Computed values

| crystal | system | functional | remark | E_IS − E(site⁰) − E(NH3, gas) [eV] | relative energy of the final state (zero: separated neutral site and NH3 gas molecule) [eV] |
|---|---|---|---|---|---|
| vacant O site near the boundary between non-crystalline SiO2 and non-crystalline InGaZnO4 (model 2) | 1.8 Å into the amorphous SiO2 from interface 1, total charge 0, reaction: Si-Si + NH3 → Si-NH2 + H-Si | HSE06 | one path at one site in one model; may include a change elsewhere in the stack; not checked against measurements | 0.18 | -1.93 |